MgRh2Zn (space group Fm-3m) by DFT (r2SCAN) → Im ε_inter at ħω = 3 eV 11, Im ε_inter at ħω = 5 eV 7.0
Al₄MnZnSe₈ (space group C2, No. 5) by DFT (r2SCAN) → C44 34.9 GPa, C55 16.1 GPa, C66 35.1 GPa, C15 -1.3 GPa, C25 0.0 GPa, C35 1.3 GPa
AuAg₂AsTe₄ (space group P2/m, No. 10) by r2SCAN+rVV10 → unscreened intraband plasma energy 2.92 eV, minimum Drude plasma frequency over polarization directions 2.14 eV, lowest plasmon energy ħω_pl 16.07 eV, localised surface plasmon Q factor (−ε_1/ε_2) for 633 nm light 0.23, solar energy absorption of an opaque layer 34 %, visible light transmittance of a 10 nm film 13 %
RhPt₂S₆ (space group C2/m, No. 12) by r2SCAN+rVV10 → C11 60.4 GPa, C12 23.8 GPa, C13 24.5 GPa, C22 166 GPa, C23 67.4 GPa, C33 157 GPa
Pt₂CaSi₂ (space group I4/mmm, No. 139) by DFT (r2SCAN) → average Bader volume of Ca 13.3 Å3, average Bader volume of Pt 26.6 Å3, average Bader volume of Si 11.6 Å3
ReSrBaN₃ (space group P6₃/mmc, No. 194) by DFT (r2SCAN) → hole eff. mass (ab plane) 25 m_0, hole eff. mass (c direction) 0.40 m_0
CuPtPdNi (space group I4̄m2, No. 119) by DFT (r2SCAN) → ω_p 5.46 eV, root-mean-square Fermi velocity 4.60 ×10⁵ m/s, ρλ 10.2 ×10⁻¹⁶ Ω m², smallest principal plasma frequency 5.11 eV, Drude plasma energy (maximum over directions) 5.62 eV, ρλ along the most favorable axis 9.32 ×10⁻¹⁶ Ω m²
Sn₂Rh₂Sr (space group P4/nmm, No. 129) by DFT (r2SCAN) → EFG V_zz (Sr) 1.55 ×10²¹ V/m², EFG asymmetry parameter η at the Sr site 0.00, magnitude of C_Q(Sr) 11.4 MHz, highest ν_NQR(Sr) 1.90 MHz